Crystal, Symmetry, Case, Functional, Remark, Result
Ti-Pd-Pb compound TiPdPb, "F-43m, cubic", -, DFT-PBEsol, -, average electron effective mass 0.85 mₑ
BaLaMn2S5, P4/mmm, -1.5% biaxial strain in the (001) plane, DFT-PBEsol, -, "electronic density of states near the Fermi level (within about 0.2 eV) 0.413 states/eV per atom; spin polarization around the Fermi energy -13.26 %; max. atomic spin moment m_s 3.600 Bohr magnetons; magnetocrystalline anisotropy energy (MAE, easy axis positive) 0.014 meV per atom; magnetocrystalline anisotropy constant K (K > 0 for an easy axis) 0.108 MJ/m³; orbital moment of the most magnetic element 0.005 Bohr magnetons"
C6H8O4, "P1, triclinic", under 4 GPa, GW (G₀W₀@HSE06), -, theoretical smallest direct gap 6.823 eV
Lu-Fe-In-Ga compound Lu8Fe2InGa5, "I4/mmm, tetragonal", -, DFT-PBEsol, -, electronic density of states near the Fermi level (within about 0.4 eV) 0.560 states/eV per atom; Hill-averaged shear modulus G_H 46.49 GPa; Young's modulus E in the Hill approximation 117.7 GPa; c11 154.7 GPa; c12 34.77 GPa; c13 66.40 GPa
calcium plutonium oxide CaPuO4, "R-3m, rhombohedral", -, DFT-PBEsol, -, Hill-averaged shear modulus G_H 47.64 GPa; Young's modulus E in the Hill approximation 128.9 GPa; c11 200.1 GPa; c12 148.2 GPa; c13 99.41 GPa; c33 226.6 GPa
yttrium scandium nitride YScN2, "R-3m, rhombohedral", -, DFT-PBEsol, -, wavenumber of the lowest-lying optical phonon at the Brillouin zone centre (negative if imaginary) 174.0 cm⁻¹
lead tin magnesium telluride Pb3SnMgTe5, "R3m, rhombohedral", [11-20] axis strained uniaxially by -2%, DFT-r2SCAN, -, lattice constant a 4.518 Å; lattice parameter c 55.97 Å; ρ 7.162 g cm⁻³; mean NN distance 3.130 Å; shortest Mg–X distance (X in the first shell) 2.989 Å; maximum first-shell Mg–neighbour separation r_max 3.229 Å
tungsten cobalt silicide WCoSi, "F-43m, cubic", -, SevenNet-l3i5 (machine-learned potential), without LO-TO splitting, highest-frequency Γ mode without LO–TO splitting 390 cm⁻¹
TaSn2Pt2Te10, C2/m, -, rev-vdW-DF2, -, electronic density of states near the Fermi level (within about 0.4 eV) 0.517 states/eV per atom
yttrium oxide Y5O, "R-3m, rhombohedral", -, optPBE-vdW, -, theoretical band gap E_g 0.0 eV
cobalt iron nickel sulfide Co2FeNiS6, "R3, rhombohedral", [0001] axis strained uniaxially by +1.5%, SevenNet-l3i5 (machine-learned potential), -, cell volume per atom 14 Å3/atom
AuNa2AsS4, "Pmn21, orthorhombic", -, DFT-r2SCAN, -, formation enthalpy -0.6 eV atom⁻¹
Rh-Au compound Rh7Au2, "P-31m, trigonal", -, HSE12s, -, electronic density of states near the Fermi level (within about 0.2 eV) 0.896 states/eV per atom
Ga3BN2Sb2, "Pm, monoclinic", -, HSE06+D3(BJ), -, formation enthalpy -0.1 eV atom⁻¹
ZrPdGe, P-6m2, -, PET-OMAD-S (machine-learned potential), -, cell volume per atom 17 Å3/atom
Pd-In compound PdIn2, "Fm-3m, cubic", -, DFT-HSE06, -, formation enthalpy -0.5 eV atom⁻¹